Calculated properties

| Compound | Symmetry | System | Method | Remark | Result |
|---|---|---|---|---|---|
| KSnFI2 | P21/m | isolated sheet, 2-layer-thick film | r2SCAN+rVV10 | - | hole eff. mass (directional harmonic avg.) 0.812 mₑ |
| SnInS2Br | P21/m | - | r2SCAN+rVV10 | doubtful | hole eff. mass (directional harmonic avg.) 1.575 mₑ |
| SrAu2SnS4 | I222 | - | vdW-DF2 | - | hole eff. mass (directional harmonic avg.) 0.714 mₑ |
| HgN2 | C2/m | - | r2SCAN meta-GGA | - | hole eff. mass (directional harmonic avg.) 0.534 mₑ |
| IrPTe | P21/c | - | TPSS | - | hole eff. mass (directional harmonic avg.) 0.347 mₑ |
| Ra4Mg4Sb3PH4 | P3m1 | - | HSE06 hybrid DFT | - | hole eff. mass (directional harmonic avg.) 0.480 mₑ; alloy formation enthalpy from the P3m1 parent compounds RaMgPH and RaMgSbH 5.221 meV atom⁻¹ |
| Tl5BiTe4 | C2/m | - | r2SCAN+SOC | doubtful: the gap is so narrow that the bands may be inverted | hole eff. mass (directional harmonic avg.) 0.253 mₑ |
| Sc2GaAlN4 | C2/m | - | r2SCAN meta-GGA | - | hole eff. mass (directional harmonic avg.) 0.614 mₑ |
| Sr2HfS4 | Pbam | - | r2SCAN+SOC | - | hole eff. mass (directional harmonic avg.) 0.638 mₑ |
| Mg4Zn2S4TeSe | Cm | - | vdW-DF2 | - | hole eff. mass (directional harmonic avg.) 0.641 mₑ; alloy formation enthalpy from the Cmc21 parent compounds Mg2ZnS2Se and Mg2ZnS2Te 4.075 meV atom⁻¹ |
| Rb2NaIrCl6 | P-3m1 | - | r2SCAN-L | - | hole eff. mass (directional harmonic avg.) 3.500 mₑ |
| Zn5SeTe4 | I-4m2 | - | r2SCAN meta-GGA | - | hole eff. mass (directional harmonic avg.) 0.251 mₑ |
| Cd3Zn2SeS4 | Cm | - | DFT (PBEsol) | - | hole eff. mass (directional harmonic avg.) 0.326 mₑ |
| Ag4SnSiS2Te4 | Cm | - | r2SCAN meta-GGA | doubtful: the gap is so narrow that the bands may be inverted | hole eff. mass (directional harmonic avg.) 0.871 mₑ |
| Al6PAs5 | R3 | - | DFT (PBEsol) | - | hole eff. mass (directional harmonic avg.) 0.314 mₑ |
| GeGaSbSe | P3m1 | isolated sheet, 1 monolayer | MS1 | - | hole eff. mass (directional harmonic avg.) 0.128 mₑ |
| SnSSe | P63mc | - | r2SCAN+D3(BJ) | - | hole eff. mass (directional harmonic avg.) 0.760 mₑ |
| Cd4HgSeTe4 | Imm2 | - | r2SCAN meta-GGA | - | hole eff. mass (directional harmonic avg.) 0.195 mₑ |
| MgCd3SeSTe2 | Cm | - | TM | - | hole eff. mass (directional harmonic avg.) 0.284 mₑ |
| Ba3WO6 | R-3 | - | r2SCAN+rVV10 | doubtful | hole eff. mass (directional harmonic avg.) 3.975 mₑ |
| HfZr4Se10 | C2/m | - | r2SCAN+D3(BJ)-ATM | - | hole eff. mass (directional harmonic avg.) 0.561 mₑ |
| HfSn2GeO8 | Cmmm | - | DFT (PBEsol) | - | hole eff. mass (directional harmonic avg.) 1.671 mₑ; polycrystalline shear modulus in the Voigt-Reuss-Hill approximation 99.93 GPa; VRH Young's modulus 257.9 GPa; Poisson's ratio (Voigt–Reuss–Hill average) 0.290; longitudinal wave velocity of the polycrystalline aggregate 6.771 km s⁻¹ |
| Al2Ga3N3As2 | C2 | - | MS-PBEl | - | hole eff. mass (directional harmonic avg.) 1.441 mₑ; alloy formation enthalpy from the C2 parent compounds Ga5N3As2 and Al5N3As2 20.49 meV atom⁻¹ |
| CuAuB2S4 | P1 | - | WC | - | hole eff. mass (directional harmonic avg.) 1.160 mₑ |
| Pb7S5Se2 | P-1 | - | SG4 | doubtful: the gap is so narrow that the bands may be inverted | hole eff. mass (directional harmonic avg.) 0.119 mₑ |
| Cu2MoSe4 | I-42m | isolated sheet, 3-layer-thick film | rVV10 | - | hole eff. mass (directional harmonic avg.) 0.712 mₑ |
| GaAlSSe2 | Cc | - | DFT (PBEsol) | - | hole eff. mass (directional harmonic avg.) 0.487 mₑ; polycrystalline shear modulus in the Voigt-Reuss-Hill approximation 21.71 GPa; VRH Young's modulus 53.22 GPa; Poisson's ratio (Voigt–Reuss–Hill average) 0.226; longitudinal wave velocity of the polycrystalline aggregate 3.890 km s⁻¹ |
| Hf3ZrTi2S4Se8 | P1 | - | HSE06+D3(BJ) | doubtful: the cell may not be fully relaxed | hole eff. mass (directional harmonic avg.) 0.279 mₑ |
| BaSiTe3 | P-1 | - | DFT (PBEsol) | doubtful | hole eff. mass (directional harmonic avg.) 0.396 mₑ |
| LuScS2Br2 | Pmm2 | isolated sheet, 1 monolayer | optB88-vdW | - | hole eff. mass (directional harmonic avg.) 0.441 mₑ |
| YInO3 (yttrium indium oxide) | Pnma | - | vdW-DF-cx | - | hole eff. mass (directional harmonic avg.) 1.160 mₑ |
| Mg2Pb2SnS5 | R3m | - | r2SCAN meta-GGA | - | hole eff. mass (directional harmonic avg.) 0.314 mₑ |